Simulation summary

An ordered monolayer of the carboxylic acid C12H25NO2 (R-COOH → RCOO* + ½ H2, R = 11-aminoundecyl) on clean Mo(110) (grafting density 4.09 molecules/nm², 2 per simulation cell) was studied in BEEF-vdW on rev-vdW-DF2 geometries (remark: not checked against measurements), where its work function Φ of the uncoated substrate equals 4.80 eV.
Within optB88-vdW on rev-vdW-DF2 geometries, an ordered monolayer of the sulfonic acid C10H5F17O3S (R-SO3H → RSO3* + ½ H2, R = 1H,1H,2H,2H-perfluorodecyl) on clean Co(0001) (grafting density 3.17 molecules/nm², 1 per simulation cell) (remark: not checked against measurements; noisy by about 0.05 eV) is found to have a work function Φ of the uncoated substrate of 5.24 eV.
Within optB88-vdW on rev-vdW-DF2 geometries, an ordered monolayer of the thiol C6H5F9S (R-SH → RS* + ½ H2, R = 1H,1H,2H,2H-perfluorohexyl) on clean RuAl(110) (grafting density 2.28 molecules/nm², 2 per simulation cell) (remark: not checked against measurements; r2SCAN+rVV10's magnetism here may be an artefact; noisy by about 0.05 eV) is found to have a work function Φ of the uncoated substrate of 4.93 eV.
An ordered monolayer of the alkyne C20H38 (R-C≡CH → RCC* + ½ H2, R = octadecyl) on clean Al(111) (grafting density 3.63 molecules/nm², 1 per simulation cell) was studied in r2SCAN+rVV10 on rev-vdW-DF2 geometries (remark: not checked against measurements), where its work function Φ of the uncoated substrate equals 4.17 eV.
Within optB88-vdW on rev-vdW-DF2 geometries, an ordered monolayer of the carboxylic acid C3H6O2 (R-COOH → RCOO* + ½ H2, R = ethyl) on clean Ta(110) (grafting density 5.21 molecules/nm², 2 per simulation cell) (remark: not checked against measurements; noisy by about 0.05 eV) is found to have a work function Φ of the uncoated substrate of 4.99 eV.